{"formula": "calcium indium oxide (CaIn2O4)", "sg": "Pnma, orthorhombic", "case": "(201) slab", "xc": "r2SCAN", "γ_surf [J m⁻²]": 1.36}